Simulation summary

Q: What does optB88-vdW//rev-vdW-DF2 give for the reaction CH3NCH2* → CH3NCH* + H* on Cu(111) (remark: not checked against measurements)?
A: The reaction energy for separately adsorbed reactants and products is 0.46 eV.

Q: What does r²SCAN+rVV10//rev-vdW-DF2 give for surface decomposition of CH3F* to CH3* + F* on the Si termination of tetragonal-phase MoSi2(112) (remark: not checked against measurements)?
A: The reaction energy for separately adsorbed reactants and products is -3.28 eV.